| formula | space group | case | method | remark | result |
|---|---|---|---|---|---|
| monoclinic HfO2 | - | H_i–Sn_Hf complex, total magnetic moment 0 μB for q = -1 and 1 μB for q = -2, metastable configuration at q = -2 | DFT-r2SCAN | one charge is never the lowest (negative U); the pair isn't bound at some charges; the host also self-traps holes; such energies were too low in their lab check | vertical optical emission energy, defect to valence band, charge -2 before capture 3.24 eV |
| β-Ga2O3 | C2/m | C on O's site next to a vacancy of O, on the O site with 3 Ga neighbours at a mean 1.91 Å and the O site with 4 Ga neighbours at a mean 2.01 Å, net spin 1 μB at charge +1 and 0 μB at charge 0, in a metastable form at charge +1 | DFT-r2SCAN | one charge is never the lowest (negative U); the host also self-traps holes; such energies were too low in their lab check | vertical optical emission energy, defect to valence band, charge 0 before capture 0.57 eV; vertical photoionization energy for hole emission from charge state +1 2.82 eV |